tetragonal zirconium titanium arsenide ZrTiAs(100) in I4/mmm, 5.6 Å film
functional: MACE-MPA-0 (machine-learned potential)
E_surf: 1.69 J/m²